## interstitial H near the interface of SiO2 on Si(001) (model 3), 0.5 Å into the amorphous SiO2 from interface 1, bonded to 1 Si at charge +1, bonded to 1 Si at charge -1
HSE06 results
remark: one site in one model; one charge is only metastable; this method missed its lab check
transition level above valence band of Si (+1/-1): 1.29 eV
transition level below conduction band of Si (+1/-1): -0.17 eV
transition level above valence band of amorphous SiO2 (+1/-1): 4.75 eV
transition level below conduction band of amorphous SiO2 (+1/-1): 2.72 eV